First-principles data

Sc8Si4TeSe3 (R-3m) by vdW-DF3-opt1 (remark: doubtful: it includes the strain energy of another functional's geometry) → enthalpy of mixing ΔH_mix from the R-3m end members Sc2SiTe and Sc2SiSe 13.38 meV/atom
monoclinic ordered Sc2SiTe0.5Se0.5 (P2/m, no. 10) by vdW-DF3-opt1 (remark: doubtful: it includes the strain energy of another functional's geometry) → enthalpy of mixing ΔH_mix from the R-3m end members Sc2SiTe and Sc2SiSe 17.18 meV/atom